First-principles data

Within optB88-vdW, the (100) surface of SnGe2 in Imma (8.4 Å film, hydrogen-capped) (remark: doubtful: it includes the strain energy of another functional's geometry) is found to have an E_surf with the bulk solid and H₂ molecules as reference states of 0.443 J m⁻².

The (100) surface plane of silicon in P2₁/m (14.2 Å film, hydrogen-capped) was studied in r2SCAN (remark: doubtful: the cell isn't fully relaxed), where its E_surf with the bulk solid and H₂ molecules as reference states equals 0.108 J m⁻².

The (0001) surface plane of SnGe in P6₃/mmc (14.1 Å film, hydrogen-capped) was studied in r2SCAN, where its E_surf with the bulk solid and H₂ molecules as reference states equals 0.424 J m⁻².

Within r2SCAN, the (010) surface of SnSiGe2 in Imm2 (13.6 Å film, hydrogen-capped) is found to have an E_surf with the bulk solid and H₂ molecules as reference states of 0.371 J m⁻².